First-principles data

ordered Hf0.5Ti0.5Si2 (010) surface [Amm2], 7.2 Å film / PBE / vacuum work function: 4.5 eV
PtTiSe2Te2, atomically thin sheet / rev-vdW-DF2 (remark: doubtful) / vacuum work function: 5.1 eV
MoP2 (010) surface [Cmc2_1], 22.5 Å film / PBEsol / vacuum work function: 4.9 eV
NbP (110) surface [I4_1md], 7.1 Å film / LDA / vacuum work function: 4.3 eV
rock-salt TiN [Fm-3m], (001) surface, 12.7 Å film / PBEsol / vacuum work function: 3.0 eV [expt.: TiN (Fm-3m): work function = 4.5 eV (approximate value)]
Sn8AuPd (010) surface [C222], 17.7 Å film / RPBE / vacuum work function: 3.9 eV
LiZn3 [P63/mmc], (0001) surface, 4.4 Å film / PBE / vacuum work function: 3.8 eV
Pt3SSe5, Sb incorporated on the S sublattice (SbS) in a sheet, 1 in 4 / PBEsol (remark: doubtful) / vacuum work function: 5.5 eV